Computed values

Crystal & Case & Method & Remark & log10 of the reaction rate per free site (s⁻¹) from the gas at 1 Torr and 25 °C & log10 of the reaction rate per free site (s⁻¹) from the gas at 1 Torr and 250 °C & log10 of the reaction rate per free site (s⁻¹) from the gas at 1 Torr and 600 °C & log10 of the rate constant (s⁻¹) from the adsorbed state at 25 °C & log10 of the rate constant (s⁻¹) from the adsorbed state at 250 °C \\
\hline
(2×1)-reconstructed Si(100) carrying one Cl on every dimer atom & etch step Cl2(g) → Cl (held as an anion, near the surface but with no covalent bond to it) + Cl (on a further Si and a further Si), with the surface's Si-Si parted (the first reaction of Cl2 near the Ge-Si back bond of (*Si)2(*SiCl)GeCl; Ge in place of the reacting Si atom), lateral cell area of 1.18 nm² & transition-state theory on r²SCAN+rVV10 & this method missed its lab check on barriers; another bond may react more easily & -8.8 & -4.1 & -1.5 & -2.1 & 3.7 \\